Computed values

1. amorphous gallium zinc oxide with an atomic Ga:Zn ratio of 1:1, Ga atom (bonded to 4 O; 2.84 Å from the defect) at an O vacancy holding one H (charge +1; as H on metal; the missing O was bonded to 1 Ga and 2 Zn; nearest metals Zn at 1.6 Å, Zn at 1.9 Å, Ga at 2.8 Å, Ga at 3.2 Å and Ga at 3.4 Å): r2SCAN meta-GGA (remark: not checked against measurements; a learned potential made the glass; includes a lasting rearrangement of the glass; without the cell's charged background, about 0.2 eV higher per unit of positive charge; with the core hole its sign may differ) initial-state contribution to the Ga 1s binding energy shift from the average over Ga atoms in the defect-free film 0.56 eV, ΔEB(Ga 1s, initial state) with respect to the same site in the defect-free cell 0.38 eV
2. uncoated RuO₂(110) substrate, ordered monolayer of the carboxylic acid C9H18O2 (R-COOH → RCOO* + H*, R = octyl, H* on a surface anion), surface density 5.1 molecules per nm², 2 in each cell: optB88-vdW on rev-vdW-DF2 geometries (remark: not checked against measurements; r2SCAN+rVV10's magnetism here may be an artefact; not every molecule is bonded to the surface; protons moved, so the layer isn't quite the equation's product; without spin, though the layer may be magnetic) reaction energy per molecule relative to the uncoated surface and gas-phase molecules (negative = favorable) -2.78 eV